r2SCAN run on nitrogen substituting for oxygen in amorphous InGaZnO4 with a low density of 5.24 g/cm³, parent site O, CN = 3: Ga (1.83 Å), Zn (1.98 Å), In (2.05 Å) (remark: a learned potential made the glass; not checked against measurements, and a related check on crystals missed; one site in one model) finished: charge-state transition level (+1/-1) referenced to the VBM = 0.21 eV
r2SCAN run on Cu/TiN/Cu sandwich with fcc (111) metal and a 6-plane B1 TiN(001) interlayer, bottom-to-top order, 5:3:5 commensurate interface supercell (surface cells per layer), max. strain 2.3%, layer-to-layer twist of close-packed rows 14°, then 14°, top and bottom electrodes aligned (remark: an idealized interface) finished: bottom Cu net Bader charge per unit interface area = -1.0 e/nm², net Bader charge of the TiN normalised by interface area = 2.0 e/nm², Bader charge transfer per unit area, top Cu (positive when this Cu donates electrons) = -1.0 e/nm²
r²SCAN + transition-state theory run on V_O defect in amorphous In-Ga-Zn oxide, In/Ga/Zn = 2/1/1, 171-atom cell, configuration 1 (remark: a learned potential made the glass; not checked against measurements; corrected for the glass's own relaxation) finished: log10 of the defect diffusion coefficient in cm²/s for charge state +2 at 100 °C = -20.7, log10 of the defect diffusion coefficient in cm²/s for charge state +2 at 200 °C = -16.6, log10 of the defect diffusion coefficient in cm²/s for charge state +2 at 300 °C = -13.8, log10 of the defect diffusion coefficient in cm²/s for charge state +2 at 400 °C = -11.9
r²SCAN+rVV10 run on otherwise clean GaAs(001)-c(4×4)α, reaction PH3(g) + CH3* → PH2* + CH4(g) (exchange with a surface group; the molecule's H atom bonds to the surface group's C atom, and the rest of the molecule stays on the surface) at a surface Ga atom, a neighbouring As bears H, the dimer is the middle one of its block, 1.28 nm² cell finished: ZPE contribution to the surface reaction barrier E_a, referenced to the adsorbed reactant = -0.09 eV, ZPE contribution to the saddle-point energy relative to the separated reactants = -0.02 eV, ΔZPE_ads before reaction = 0.07 eV, ZPE correction to the reaction energy, separated reactants → separated products = 0.05 eV
r2SCAN run on a-In–Ga–Zn–O with cation ratio In:Ga:Zn = 2:1:2, Ga atom (bonded to 5 O; 3.44 Å from the defect) at interstitial H (charge -1; as H on metal; nearest metals Zn at 1.6 Å, Zn at 1.7 Å, Ga at 2.8 Å, Zn at 3.3 Å and Ga at 3.3 Å) (remark: not checked against measurements; a learned potential made the glass; usually not the lowest form at this charge; without the cell's charged background, about 0.2 eV higher per unit of positive charge; with the core hole its sign may differ) finished: initial-state contribution to the Ga 1s binding energy shift from the average over Ga atoms in the defect-free film = -0.09 eV, initial-state gallium 1s core-electron binding energy minus that of the same atom without the defect = -0.01 eV
r²SCAN with HSE06 band edges run on Cu2O (cuprous oxide) (No. 224), substitutional germanium impurity at the copper site finished: most positive stable charge state = 1 e, lowest value of q among the stable charge states = -1 e
r2SCAN run on substitutional Cl on Ti sites at the (011) twin boundary of C54-TiSi2, substituting on the most open Ti site, one solute atom per 1.13 nm², with a the shortest axis and c the longest (remark: not checked against measurements; the solute relaxes over 1 Å off that site) finished: E_seg vs. substitutional solute in bulk TiSi2 (E_seg < 0: segregation favored) = -1.19 eV
scalar-relativistic r²SCAN run on chromium–rubidium neutral-atom pair in isolation, putative electronic ground state finished: energy of the next electron configuration found above the lowest at 0.3 Å separation = 0.36 eV, energy of the next electron configuration found above the lowest at 0.35 Å separation = 0.06 eV, energy of the next electron configuration found above the lowest at 0.4 Å separation = 0.07 eV, energy of the next electron configuration found above the lowest at 0.45 Å separation = 0.65 eV, energy of the next electron configuration found above the lowest at 0.5 Å separation = 0.33 eV, energy of the next electron configuration found above the lowest at 0.6 Å separation = 0.76 eV
LDA on rescaled PBEsol geometries run on CoSi2, (153) surface, fluorite structure, unreconstructed, terrace ending in a whole Si-Co-Si layer, vicinal to (111), third lowest-energy edge termination in PBEsol at midway chemical potentials, whose least coordinated atom is Co with 4 neighbours, with 1 fewer Si atom per period than the crystal and its terraces would have (remark: not checked against measurements) finished: surface energy (chemical potentials midway between the pure elements' limits) = 2.53 J m⁻²
transition-state theory on r²SCAN+rVV10 run on amorphous Si3N4 with 4.3 NH2 and 4.3 NH per nm², reaction [C4H10O3Si]H* + Hf(NMe2)4 → [C4H10O3Si]Hf(NMe2)3* + HNMe2 (Hf(NMe2)4 = tetrakis(dimethylamido)hafnium) at a full inhibitor layer of butyltrihydroxysilane (bound by Si(nBu)(OH)3 + NH2* → SiC4H11O3* + NH3; 3.4 per nm²), 1.16 nm² cell, gas at 10 Pa (remark: not checked against measurements; its edge-sharing tetrahedra may be unusually reactive; one patch of a glass that a learned potential made; the slab has a lower form; with estimated vibrations) finished: Arrhenius activation energy of the reaction from the adsorbed state at 250 °C = 0.46 eV, log10(ν / s⁻¹) of the reaction out of the adsorbed state at 250 °C = 8.4, log10 of the rate constant from the adsorbed state in s⁻¹ at 250 °C = 3.9, log10 of the reverse rate constant in s⁻¹ at 250 °C = 3.5, log10 of the reaction probability per impingement at T = 250 °C = -8.5
PBEsol ΔSCF on r²SCAN geometries run on monoclinic zirconia, substitutional chlorine impurity at the oxygen site complexed with a zirconium vacancy, charge -3, on the O site with 3 Zr at 2.05 to 2.16 Å, atom: O with 2 Zr at 1.92 to 2.00 Å, 2.2 Å from the defect (remark: such values missed their lab check) finished: O 1s XPS chemical shift vs. the equivalent site in the defect-free crystal = -1.26 eV, O 1s binding energy minus its site-averaged value in the defect-free lattice = -1.48 eV
r²SCAN ΔSCF on r²SCAN+rVV10 geometries run on bare Cu(111), Cl atom (bonded to 3 Cu of the surface) of reacted Si(nPr)Cl3 (split into C3H7Cl2Si (on Cu) and Cl (on Cu)), coverage 1.14 per nm² (remark: not checked against measurements; other products may be lower) finished: core-level Cl 2p3/2 binding-energy shift (relative to Cl bonded to Si in gaseous Si(nPr)Cl3, after adding the adsorbate-free surface's work function) = -2.99 eV, initial-state part of the Cl 2p3/2 shift (relative to Cl bonded to Si in gaseous Si(nPr)Cl3, after adding the adsorbate-free surface's work function) = 0.18 eV, final-state (screening) part of the Cl 2p3/2 shift (relative to Cl bonded to Si in gaseous Si(nPr)Cl3, after adding the adsorbate-free surface's work function) = -3.17 eV